Simulation summary

Ga3O7P (space group No. 160); r²SCAN; G-modulus 68 GPa; elastic modulus (E) 179 GPa
FeNaP (space group No. 129), double counting: fixed, kelvin: 600; PBEsol+DMFT at 600 K with a fixed double counting, paramagnetic; charge gap of the paramagnetic DMFT solution 0.0 eV; effective mass enhancement from dynamical mean-field theory 1.8; linear specific-heat coefficient γ (DMFT, per f.u.) 7.1 mJ/(mol K²); largest dynamically screened local magnetic moment along a single axis in the paramagnetic phase (DMFT) 0.6 μ_B; largest DMFT instantaneous on-site magnetic moment (z component) 1.94 μ_B
HfCaSr3O6 (space group No. 167); r²SCAN; formation energy -3.28 eV/atom
SbPO4 (space group P21/m); r²SCAN; volumetric mass density 4.29 g/cc; formation energy ΔEcp relative to the most competing phases -71 meV/atom; E_coh per atom 4.91 eV/atom; vs measured: density = 4.45 g/cm³ (X-ray density)
ScMnP (space group Pnma); r²SCAN; magnetization M 0.99 μ_B/atom
Er3O4I (space group No. 63); GGA-PBE (remark: 4f moments left out); magnetization M 0.00 μ_B/atom
BeLi2B2O5 (space group No. 5); HSE06; magnetization M 0.00 μ_B/atom
Fe7As (space group No. 139); r²SCAN; formation energy -0.02 eV/atom